Calculated properties

rev-vdW-DF2 run on I loss from adsorbed Mo(NH)I to give Mo(NH)* and I* on β-Mo₂N(001) with Mo/N termination (remark: this method puts whole depositions too far uphill; the program warned about an electronic state) finished: reaction energy for separately adsorbed reactants and products = 0.27 eV
r2SCAN+rVV10 run on pristine Ru(0001), full inhibitor layer of diethyl disulfide (bound by Et2S2 → 2 C2H5S*), A = 1.57 nm², θ = 2.5 molecules nm⁻² (remark: this method missed its lab check on layers' densities and losses) finished: average ΔE of reaction per molecule = -4.99 eV, adsorption reaction energy of the weakest-bound molecule in the layer (negative = exothermic) = -4.43 eV
transition-state theory with Eckart tunneling on ωB97M-V//ωB97X-D3(BJ) run on gas-phase silylation reaction Ni(CH₂CHCH₂)₂ + SiH₄ → Ni(CH₂CHCH₂)(SiH₃) + CH₃CHCH₂ (remark: not checked against measurements) finished: decadic logarithm of the fraction of reactive collisions in the infinite-pressure limit at 100 °C = -12.6, decadic logarithm of the fraction of reactive collisions in the infinite-pressure limit at 200 °C = -10.7, decadic logarithm of the fraction of reactive collisions in the infinite-pressure limit at 300 °C = -9.4, decadic logarithm of the fraction of reactive collisions in the infinite-pressure limit at 400 °C = -8.5
rev-vdW-DF2 run on an antiparallel bilayer of SnS2 in AbC CbA stacking, under a vertical pressure of 2 GPa, sites lettered from the bottom, anions in capitals (remark: not checked against measurements; sensitive to the choice of valence shells) finished: relative stacking energy (enthalpy) with AbC AcB set to zero = 191.02 meV per unit cell, interlayer spacing d (between the facing atomic planes) = 3.405 Å
RPBE run on bcc Nb, substitutional Mg atom (remark: the same calculation in PBEsol missed its lab check) finished: relaxation volume ΔV_rel = 2.2 Å3, strain derivative of the formation energy under tensile biaxial strain in the (110) plane = -11 meV/%, slope of defect formation energy vs. axial tensile strain, uniaxial stress in the [100] direction = -7 meV/%
ωB97M-V//ωB97X-D3(BJ) run on the gas-phase dissociation ScI2(OH) → ScI(OH) + I (remark: not checked against measurements) finished: BDE(0 K) = 3.62 eV
transition-state theory on rev-vdW-DF2//r2SCAN+rVV10 run on (111) surface of silicon with one H atop every top-layer Si atom, etch step (*Si)GeH(OH)2 → *SiH + Ge(OH)2(g) (Ge(OH)2 leaving), 1.15 nm^2 surface supercell (remark: r2SCAN+rVV10 missed its lab check on barriers) finished: log10 k for crossing the barrier at 25 °C (k in s⁻¹) = -13.3, log10 k for crossing the barrier at 250 °C (k in s⁻¹) = -2.0, log10 k for crossing the barrier at 600 °C (k in s⁻¹) = 3.9
HSE06 on r2SCAN geometries run on a-InGaZnO₄, H atom (of a hydroxyl; nearest O at 0.972 and 1.90 Å; its O has Ga at 2.00 Å (which has 5 O), Zn at 2.04 Å (5 O), In at 2.31 Å (5 O)) at interstitial H (charge -1; as a hydroxyl; nearest metals Ga at 2.3 Å, Ga at 2.4 Å, Zn at 2.4 Å, In at 2.6 Å and Zn at 2.7 Å) (remark: such values missed their lab check, which had only other elements; a learned potential made the glass; it may ionize in a larger cell; metals trap two of the electrons, and in HSE06 such forms are almost never as stable as charge +1; includes a lasting rearrangement of the glass) finished: nuclear quadrupole coupling constant C_Q of ²H = 0.262 MHz, quadrupolar asymmetry parameter ηQ = 0.02
transition-state theory on optB88-vdW//r2SCAN+rVV10 run on amorphous Al₂O₃ slab terminated by 7.2 F per nm², reaction F* + aniline → NHPh* + HF, lateral cell area 1.11 nm², under 10 Pa of gas (remark: r2SCAN+rVV10 missed its lab check on sticking probabilities; includes a rearrangement of the surface; one patch of a glass that a learned potential made; the slab has a lower form) finished: Arrhenius activation energy referenced to the adsorbed state at 250 °C = 2.20 eV, log10 of the forward rate constant from the adsorbed state (s⁻¹) at 250 °C = -8.2
scalar-relativistic Hartree-Fock run on an isolated pair of neutral Ag and La atoms, lowest electronic state found, head-on collision, by centre-of-mass energy (remark: not checked against measurements) finished: r_min(E = 3000 eV) = 0.528 Å
rev-vdW-DF2 on r2SCAN+rVV10 geometries run on porous OSG (SiCOH) network of composition Si₂₇C₁₈O₄₅H₅₄ with three Si atoms for every two methyl groups, reaction Si-O + HCl → Si-Cl + H-O of one molecule with one Si-O bond, one typical bond, r = 1.61 Å, θ(Si–O–Si) = 149°, nearest neighbors of attacked Si: 4 O, of leaving O: 2 Si (remark: not checked against measurements; the glass is a bond-switching model) finished: E(pre-reaction complex) − E(empty glass) − E(free molecule) = -0.39 eV
DD-r2SCAN run on alpha-quartz SiO₂, As incorporated on the Si sublattice adjacent to an O monovacancy, μ_tot(q = +1) = 0 μB, μ_tot(q = 0) = 1 μB, q = +1 in a metastable atomic configuration (remark: one vibration describes it poorly; such barriers missed their lab check, and real ones can be far lower) finished: Marcus barrier for electron capture in charge state +1 = 0.54 eV, Marcus activation energy for hole capture by the defect in charge state 0 = 1.89 eV
DD-PBE0 on HSE06 geometries run on wurtzite GaN (P63mc), Ge on Ga's site next to a vacancy of Ga, charge +1, spin 3/2, about C1 symmetry, nucleus: Ga with 4 N at 1.93 to 1.94 Å, 1.94 Å from the atom with the most spin (remark: the ground state is unsure; the isotropic part lacks core polarization) finished: isotropic hyperfine parameter a(⁶⁹Ga) = -31.7 MHz, dipolar hyperfine coupling T(⁶⁹Ga) (A∥ = A_iso + 2T) = 1.04 MHz
r2SCAN+rVV10 run on substrate-free Hf₀.₅Zr₀.₅O₂ film 5 cation layers thick, cut parallel to the (101) plane of the tetragonal P42/nmc crystal, orientation given in the axes of a 3.6 × 3.6 × 5.2 Å cell, Hf planes alternating with Zr planes, 3 H₂O per surface, in-plane cell area 45 Å² (remark: not checked against measurements; it may have no barrier to the lower form; only metastable) finished: energy with respect to the bulk monoclinic (P21/c) phase and isolated H₂O at 0 K = 109.3 meV per cation, energy relative to the most stable structure found for this film = 29 meV per cation
HSE06 on r2SCAN geometries run on amorphous indium gallium zinc oxide with an atomic ratio of In:Ga:Zn = 5:1:6, Ga atom (bonded to 4 O; 3.95 Å from the defect) at an O vacancy (charge +2; the missing O was bonded to 2 In and 2 Zn; nearest metals In at 2.2 Å, Zn at 2.2 Å, Zn at 2.2 Å, In at 2.3 Å and Zn at 3.6 Å) (remark: such values missed their lab check; a learned potential made the glass; includes a lasting rearrangement of the glass) finished: ⁷¹Ga quadrupolar coupling constant C_Q = 20.0 MHz
PBEsol ΔSCF on r2SCAN+rVV10 geometries run on bare Ir(111) surface, F atom (in F5Mo; bonded to Mo; one of 3 alike) of the adsorbed product of the step MoF6 → MoF5* + F*, surface concentration Γ = 0.98 nm⁻² (remark: its lab check passed, but had no case like this; the product may have lower forms) finished: fluorine 1s electron binding energy below the Fermi level after calibration against a single experimental peak = 683.74 eV